Computed values

Q: What does PBEsol ΔSCF on r²SCAN+rVV10 geometries give for an N atom (in C4H12N2Sn; bonded to 2 C and Sn; accepting an H bond from O) of the adsorbed product of the step O-Sn(NMe2)3* + H → O-Sn(NMe2)2* + HNMe2 (earlier: Sn(NMe2)4 binds at O-H and loses NMe2 as HNMe2) on α-cristobalite SiO2(101) with 4.9 single silanols per nm² (coverage 0.61 per nm²) (remark: not checked against measurements; the product may have lower forms)?
A: The core-level N 1s binding-energy shift (relative to N bonded to 2 C and Sn in gaseous Sn(NMe2)4) is 0.46 eV.